We ran r2SCAN meta-GGA on La2RhGa12 in P4/nbm and found that its Fermi-level DOS projected onto La 5d orbitals (per eV per La atom) is 0.24, its Fermi-level DOS projected onto La 4f orbitals (per eV per La atom) is 0.075, its Fermi-level DOS projected onto Rh 4d orbitals (per eV per Rh atom) is 0.17, its Fermi-level DOS projected onto Ga 4s orbitals (per eV per Ga atom) is 0.027 and its Fermi-level DOS projected onto Ga 4p orbitals (per eV per Ga atom) is 0.13.